Simulation summary

Crystal & Case & Theory & Remark & Result \\
\hline
cubic zinc telluride & substitutional chlorine on the tellurium site (ClTe), charge +1, C3v symmetry & RPBE at r2SCAN's lattice & - & mean Cl–Zn distance over 3 neighbors of the defect Cl atom in a 64-site cell with one k-point 2.646 Å \\
reaction RhCl3* → RhCl2* + Cl* on Si-terminated MnP-type RhSi(011) (axes b < a < c) precovered with 7.6 CH3 per nm² & 1.58 nm² cell & rev-vdW-DF2 & this method missed its lab check on clean surfaces' barriers; the layer rearranges into a higher form than its reference, and a lower one may exist; the search may have missed a lower arrangement of the layer & barrier height from the adsorbed reactant to the transition state 0.33 eV; ETS relative to the gas-phase reactant -2.22 eV; transition-state energy relative to that on the clean surface, both referenced to the gas phase 2.19 eV \\
hexagonal gallium mononitride & substitutional lithium on the gallium site paired with substitutional germanium on the gallium site (LiGa–GeGa), charge 0, spin 1/2, about Cs symmetry, nucleus: Li with 3 N at 1.95 to 2.01 Å, part of the defect, 2.43 Å from the atom with the most spin & PBEsol on HSE06 geometries & - & ⁷Li isotropic hyperfine coupling constant -3.17 MHz; anisotropic ⁷Li hyperfine constant b (A∥ = a + 2b) 1.64 MHz; ⁷Li quadrupole coupling constant (QCC) -0.31 MHz; ∫(ρ↑ − ρ↓) dV over the atom's Voronoi cell 0.018 electrons \\
initially bare amorphous HfO2, then modified (added HCl: 0.8 per nm²) & recoil ejection of HfCl from the surface, kick along the outward normal to the group HfCl as a whole, which has 5 Hf-O bonds to the surface and whose Hf lies 2.21 Å below the highest atom, 1.19 nm² cell at 0 K & r2SCAN molecular dynamics & not checked against measurements; may be off, as the trajectory didn't conserve energy well; a learned potential made the glass; the threshold for a recoil of one of its atoms alone could be quite different & recoil energy threshold for removal of Hf as HfClO2 24.7 eV \\
reaction MoCp(CO)2(NO)* + O* → Mo(CO)2(NO)* + cyclo[CH(O)CHCHCHCH]* on Mo(321) precovered with 10.8 O per nm² & 1.67 nm² cell & harmonic transition-state theory on rev-vdW-DF2 & this method missed its lab check on clean surfaces' barriers; the surface itself rearranges; the layer rearranges into a higher form than its reference, and a lower one may exist; only an estimate, as no saddle converged; may be too fast, as any rise to the separated fragments isn't counted & log10 k_fwd (s⁻¹ per site, unit coverages) at 200 °C -44.9; log10 k_fwd (s⁻¹ per site, unit coverages) at 300 °C -34.6; log10 k_fwd (s⁻¹ per site, unit coverages) at 400 °C -27.4 \\
SiHOC(CH3)(CHC(CH3)(O))(ads) → SiOC(CH3)(CHC(CH3)(O))(ads) + H(ads) on Rh(100) & - & optB88-vdW//rev-vdW-DF2 & the same calculation in rev-vdW-DF2 missed its lab check; the path may rise further; only an estimate, as no saddle converged & barrier height from the adsorbed reactant to the transition state 0.58 eV \\
near-interface N_O in an a-Al2O3/a-InGaZnO4 stack & 2.7 Å into the amorphous InGaZnO4 from interface 2 & HSE06 hybrid DFT & one site in one model; shallow levels aren't counted; the defect moves or rebonds away from this site; includes a wider rearrangement of the stack; a more oxidized form may be more stable & energetically favored charge state with the Fermi level at the top of the valence band of amorphous InGaZnO4 5 e \\
α-cristobalite SiO2(101) surface with 2.4 trimethylsiloxy and 2.4 OH groups per nm² & band of the antisymmetric deformation of CH3 bonded to Si (10 modes per cell) at the reacting site after the step O-H* + SiMe3(NMe2) → O-SiMe3* + HNMe2, 1.6 nm² cell & r2SCAN+rVV10 & not checked against measurements; one of several forms of this termination; the product may have lower forms & infrared intensity I⊥ (per cell, field perpendicular to the surface plane) 7.8 km/mol \\